First-principles data

MACE-MPA-0 (machine-learned potential) run on Ni3Pt3GeSi2 [I-4m2, #119] finished: shear modulus (Hill average) = 38.72 GPa, Young's modulus (Hill average) = 107.8 GPa, elastic constant C11 = 216.8 GPa, elastic constant C12 = 145.3 GPa, elastic constant C13 = 148.9 GPa, elastic constant C33 = 183.3 GPa
PET-OMat-S (machine-learned potential) run on Zn6Cu4PdCo [I4/mmm, #139] finished: shear modulus (Hill average) = 32.91 GPa, Young's modulus (Hill average) = 90.39 GPa, elastic constant C11 = 186.7 GPa, elastic constant C12 = 57.52 GPa, elastic constant C13 = 115.8 GPa, elastic constant C33 = 120.7 GPa
SevenNet-l3i5 (machine-learned potential) run on AlYCO [P63mc, #186] finished: shear modulus (Hill average) = 86.34 GPa, Young's modulus (Hill average) = 217.1 GPa, elastic constant C11 = 264.4 GPa, elastic constant C12 = 94.00 GPa, elastic constant C13 = 89.46 GPa, elastic constant C33 = 264.5 GPa
PET-OMat-S (machine-learned potential) run on Bi2IrBa [Cmcm, #63] finished: shear modulus (Hill average) = 15.24 GPa, Young's modulus (Hill average) = 41.60 GPa, Poisson's ratio (Hill average) = 0.365, longitudinal speed of sound in a polycrystal = 2.669 km/s, transverse speed of sound in a polycrystal = 1.230 km/s, elastic Debye temperature = 131.6 K